Mg3S2Te in No. 157; PBE+D3(BJ) (remark: doubtful); hole conductivity effective mass (directional harmonic mean) 0.627 m_0
stishovite (SiO2) in P42/mnm, (001) surface, 12.1 Å film; DFT-PBE; surface energy γ 2.6 J m-2; vs observed: SiO2 (amorphous): mean surface energy = 0.26 J/m² (siloxane (Si-O-Si) surface)